{"compound": "Nb2IrAl3", "space_group": "P63/mmc, #194", "method": "HSE06 hybrid DFT", "DOS near EF (about ±0.4 eV) [states/eV per atom]": 0.399}
{"compound": "Pt3Ir2Co5", "space_group": "P3m1", "method": "PET-OMat-S (machine-learned potential)", "remark": "without LO-TO splitting", "maximum zone-center phonon frequency (no LO-TO splitting) [cm-1]": 281}
{"compound": "Cd3SbCl3", "space_group": "Pm-3m, #221", "method": "SCAN", "formation energy per atom [eV/atom]": -0.8}
{"compound": "TaMoCo3Cu", "space_group": "R3m", "method": "r2SCAN meta-GGA", "DOS near EF (about ±0.2 eV) [states/eV per atom]": 0.903, "spin polarisation of the electronic states near the Fermi level [%]": -5.83, "largest atomic spin magnetic moment [μB]": 1.910}
{"compound": "WS3", "space_group": "Pbcn, #60", "method": "r²SCAN+D3(BJ)", "reciprocal of the direction-averaged inverse hole effective mass [m_e]": 1.459}
{"compound": "Sr2NiCu", "space_group": "P63/mmc, #194", "method": "optB86b-vdW", "theoretical energy band gap [eV]": 0.0}
{"compound": "CaIn2SnO6", "space_group": "R-3, #148", "method": "r2SCAN meta-GGA", "incompressibility [GPa]": 102}
{"compound": "LiCdPS4", "space_group": "I-4, #82", "method": "DD-RSH-CAM", "theoretical energy band gap [eV]": 4.8}
{"compound": "LaSnO2Br", "space_group": "Cm, #8", "method": "DFT (PBEsol)", "remark": "doubtful", "electron effective mass [m_e]": 1.44}
{"compound": "Mo2SSe3", "space_group": "Pmm2, #25", "method": "rev-vdW-DF2", "theoretical energy band gap [eV]": 0.7}
{"compound": "Cr6InSi", "space_group": "Pm-3, #200", "method": "DFT (PBEsol)", "min. optical phonon freq. at Γ (imag. as negative) [cm-1]": 143.6}
{"compound": "TiSSe", "space_group": "I212121, #24", "system": "+2% strain applied along the [010] axis", "method": "DFT (PBEsol)", "electron effective mass [m_e]": 1.37}
{"compound": "SrEuAg4Sn4", "space_group": "P4mm, #99", "method": "DFT (PBEsol)", "net magnetization [Bohr magnetons per atom]": 0.7}
{"compound": "Sr4Mg4SnPb3", "space_group": "Pm, #6", "system": "in the Sr4Mg4Ga3Sn lattice", "method": "DFT-LDA", "theoretical energy band gap [eV]": 0.0}
{"compound": "FePt2Pd", "space_group": "Pmmm, #47", "system": "in the FePt2Ni lattice", "method": "HSE06 hybrid DFT", "DOS near EF (about ±0.2 eV) [states/eV per atom]": 0.348, "spin polarisation of the electronic states near the Fermi level [%]": -13.07, "largest atomic spin magnetic moment [μB]": 3.674}
{"compound": "IrCoAl2", "space_group": "P4/mmm, #123", "method": "WC", "DOS near EF (about ±0.2 eV) [states/eV per atom]": 0.337, "average band velocity magnitude at EF [10⁵ m/s]": 3.699, "spin polarisation of the electronic states near the Fermi level [%]": 10.42, "largest atomic spin magnetic moment [μB]": 0.204}
{"compound": "NbMoC2", "space_group": "P-62m, #189", "method": "RPA@r²SCAN", "formation energy per atom [eV/atom]": -0.2}
{"compound": "Pd7AuAl8", "space_group": "Cm, #8", "method": "PET-OMat-S (machine-learned potential)", "formation energy per atom [eV/atom]": -0.7}
{"compound": "MoW3SSe7", "space_group": "P3m1", "method": "PBEsol+DMFT", "theoretical energy band gap [eV]": 0.8}
{"compound": "CaGa2Te4", "space_group": "P-42m, #111", "method": "r2SCAN meta-GGA", "formation energy per atom [eV/atom]": -0.7}
{"compound": "Li2SiSeO6", "space_group": "R3, #146", "method": "DFT (PBEsol)", "formation energy per atom [eV/atom]": -1.8}
{"compound": "C3H3BrN2O3", "space_group": "P21/m, #11", "system": "P = 4 GPa", "method": "HSE06+D3", "cell volume per atom [Å3/atom]": 10}
{"compound": "Cr4SnS8", "space_group": "F-43m, #216", "system": "tetrahedral spin order", "method": "HSEsol", "theoretical min. direct gap [eV]": 0.612, "largest atomic spin magnetic moment [μB]": 2.905}
{"compound": "Ca2Al3GaTe8", "space_group": "C2, #5", "method": "HSE06 hybrid DFT", "theoretical energy band gap [eV]": 2.8}